First-principles data

gaseous Ru(mmp)3, mmp: 1-methoxy-2-methyl-2-propoxo by PBE0-D3(BJ) → permanent dipole moment 2.65 D, ε_HOMO -4.74 eV, theoretical E_gap (HOMO-LUMO) 3.84 eV, ZPE 1260.8 kJ/mol, standard entropy S° at 298 K 723 J/(mol K), harmonic ν̃ of the most intense IR band 981 cm-1
gaseous HiPr-amd, name: N,N'-diisopropylacetamidine by ωB97M-V without VV10//ωB97X-D3(BJ) → total dipole moment 2.24 D, static isotropic electronic polarizability α_iso 18.0 Å3
gaseous SiHCl2CH2CH3 by ωB97X-D3(BJ) → permanent dipole moment 2.12 D
gaseous Si(CH3)2(N(CH3)2)(OSi(OH)(OSiH3)2) by ωB97X-D3(BJ) → permanent dipole moment 1.39 D
isolated neutral Be–Bi atom pair, lowest-energy state found, μ > 0 for Bi(δ+) polarity by scalar-relativistic r²SCAN → dipole moment μ at an interatomic distance of 0.45 Å -1.66 D, dipole moment μ at an interatomic distance of 0.5 Å -1.46 D, dipole moment μ at an interatomic distance of 0.6 Å -0.95 D, dipole moment μ at an interatomic distance of 0.7 Å 0.48 D, dipole moment μ at an interatomic distance of 0.8 Å 1.03 D, dipole moment μ at an interatomic distance of 0.9 Å 0.52 D
gaseous PtF3, name: platinum trifluoride by ωB97M-V without VV10//ωB97X-D3(BJ) → total dipole moment 2.89 D
gaseous Zn(C10H23B2N2)2 (C10H23B2N2 has SMILES CB1[C-](C)B(C)N(C(C)C)N1C(C)C), from the crystal with space group P-1, 3 formula units per primitive cell, an ordered model of a disordered crystal by rev-vdW-DF2 → total dipole moment 1.06 D, ⟨Zn–B⟩ 2.430 Å, ⟨Zn–C⟩ 2.014 Å
an isolated pair of neutral Be and V atoms, lowest electronic state found, positive if the V end is positive by scalar-relativistic r²SCAN → dipole moment μ at an interatomic distance of 0.3 Å 2.09 D, dipole moment μ at an interatomic distance of 0.35 Å 2.04 D, dipole moment μ at an interatomic distance of 0.4 Å 2.04 D, dipole moment μ at an interatomic distance of 0.45 Å 2.07 D, dipole moment μ at an interatomic distance of 0.5 Å 2.18 D, dipole moment μ at an interatomic distance of 0.6 Å 2.60 D